Calculated properties

Rh7SnBi2Te2 (space group C2/m) was studied in r2SCAN meta-GGA, where its real part of the relative permittivity at 633 nm equals -7.0 and its dielectric loss factor ε″ at 633 nm wavelength equals 28.
orthorhombic NbPdCu2 (space group #59) was studied in r2SCAN meta-GGA, where its real part of the relative permittivity at 633 nm equals 4.1 and its dielectric loss factor ε″ at 633 nm wavelength equals 26.
Within r2SCAN meta-GGA, orthorhombic CaNi6Ga6 (space group #71) is found to have a real part of the relative permittivity at 633 nm of -9.6 and a dielectric loss factor ε″ at 633 nm wavelength of 16.
rhombohedral PtCuAu2 (space group #160) was studied in r2SCAN meta-GGA, where its real part of the relative permittivity at 633 nm equals -11 and its dielectric loss factor ε″ at 633 nm wavelength equals 14.
Within r2SCAN meta-GGA, tetragonal V3Ga (vanadium-gallium) (space group #123) is found to have a real part of the relative permittivity at 633 nm of 3.1 and a dielectric loss factor ε″ at 633 nm wavelength of 29.
ErRuSi (space group Pnma) was studied in r2SCAN meta-GGA, where its real part of the relative permittivity at 633 nm equals 4.2 and its dielectric loss factor ε″ at 633 nm wavelength equals 18.
hexagonal BaRu2In9 (space group #191) was studied in r2SCAN meta-GGA, where its real part of the relative permittivity at 633 nm equals 5.5 and its dielectric loss factor ε″ at 633 nm wavelength equals 26.
orthorhombic La2SbS5 (space group #55) was studied in r2SCAN meta-GGA, where its real part of the relative permittivity at 633 nm equals 11 and its dielectric loss factor ε″ at 633 nm wavelength equals 4.3.
orthorhombic Sc6Rh2Zn (space group #71) was studied in r2SCAN meta-GGA, where its real part of the relative permittivity at 633 nm equals -3.9 and its dielectric loss factor ε″ at 633 nm wavelength equals 20.
tetragonal YRe4B4 (space group #137) was studied in r2SCAN meta-GGA, where its real part of the relative permittivity at 633 nm equals 1.1 and its dielectric loss factor ε″ at 633 nm wavelength equals 23.
Within r2SCAN meta-GGA, cubic PtSbS (space group #198) is found to have a real part of the relative permittivity at 633 nm of 7.1 and a dielectric loss factor ε″ at 633 nm wavelength of 8.4.
Heusler ScPd2Sn (space group Fm-3m) was studied in r2SCAN meta-GGA, where its real part of the relative permittivity at 633 nm equals -5.5 and its dielectric loss factor ε″ at 633 nm wavelength equals 12.
Within r2SCAN meta-GGA, tetragonal Ca2Ir4ZnGa3 (space group #115) is found to have a real part of the relative permittivity at 633 nm of -3.8 and a dielectric loss factor ε″ at 633 nm wavelength of 22.
ScAg3Au12 (space group P4/mmm) was studied in r2SCAN meta-GGA, where its real part of the relative permittivity at 633 nm equals -14 and its dielectric loss factor ε″ at 633 nm wavelength equals 5.3.
Within r2SCAN meta-GGA, hexagonal LuCuAl (space group #189) is found to have a real part of the relative permittivity at 633 nm of -2.5 and a dielectric loss factor ε″ at 633 nm wavelength of 18.
rhombohedral Ca3ScRh8 (space group #160) was studied in r2SCAN meta-GGA, where its real part of the relative permittivity at 633 nm equals -18 and its dielectric loss factor ε″ at 633 nm wavelength equals 22.